{"formula": "tetragonal Ca₄ZnAl", "sg": "P4/mmm", "case": "(110) slab, 7.8 Å slab", "xc": "WC", "remark": "doubtful: it includes the strain energy of another functional's geometry", "γ_surf [J/m^2]": 0.68}
{"formula": "monoclinic Rb₂Cu₂HfTe₄", "sg": "C2/m", "case": "(110) slab, 11.9 Å slab", "xc": "r2SCAN", "γ_surf [J/m^2]": 0.27}
{"formula": "orthorhombic Zr₃NbN₃", "sg": "Cmcm", "case": "(001) slab, 6.9 Å slab", "xc": "PBEsol", "γ_surf [J/m^2]": 1.79}
{"formula": "orthorhombic TiCu₂", "sg": "Cmcm", "case": "(010) slab, 4.5 Å slab", "xc": "LDA", "remark": "doubtful: it includes the strain energy of another functional's geometry", "γ_surf [J/m^2]": 1.93}
{"formula": "orthorhombic Ni₂SnAs", "sg": "Pmmn", "case": "(001) slab, 19.5 Å slab", "xc": "HSE06", "remark": "doubtful: it includes the strain energy of another functional's geometry", "γ_surf [J/m^2]": 1.16}
{"formula": "trigonal CsMnInCl₆", "sg": "P312", "case": "(112̄0) slab, 13.1 Å slab", "xc": "PBEsol", "γ_surf [J/m^2]": 0.15}
{"formula": "Zn4SSe3", "sg": "Cm", "case": "(010) surface, 3.9 Å film", "xc": "r2SCAN", "γ_surf [J/m^2]": 0.36}
{"formula": "TaNb2W3", "sg": "P4/mmm", "case": "(110) surface, 9.1 Å film", "xc": "SevenNet-l3i5 (machine-learned potential)", "γ_surf [J/m^2]": 2.78}
{"formula": "triclinic LaPd₈In₂", "sg": "P1̄", "case": "(010) slab, 12.3 Å slab", "xc": "N12", "remark": "doubtful: it includes the strain energy of another functional's geometry", "γ_surf [J/m^2]": 1.33}
{"formula": "orthorhombic SrMgPd", "sg": "Pnma", "case": "(100) slab, 11.3 Å slab", "xc": "HSE06", "remark": "doubtful: it includes the strain energy of another functional's geometry", "γ_surf [J/m^2]": 0.82}
{"formula": "monoclinic Ta₄W₄Mo₃", "sg": "C2/m", "case": "(100) slab, 14.3 Å slab", "xc": "EAM (force field)", "γ_surf [J/m^2]": 2.72}
{"formula": "tetragonal YZr₂N₃", "sg": "I4/mmm", "case": "(001) slab, 7.0 Å slab", "xc": "TM", "remark": "doubtful: it includes the strain energy of another functional's geometry", "γ_surf [J/m^2]": 1.88}